First-principles data

Zn6SbBrO12 [R-3] was studied in r2SCAN+rVV10, where its enthalpy of formation equals -1.17 eV atom⁻¹.

TaV2Si [P42/mmc] was studied in r²SCAN, where its enthalpy of formation equals -0.36 eV atom⁻¹.

Within r²SCAN, GaKAs2O7 [P-1] is found to have an enthalpy of formation of -1.68 eV atom⁻¹.

InCsO2 [Pna21] was studied in r²SCAN, where its enthalpy of formation equals -1.67 eV atom⁻¹.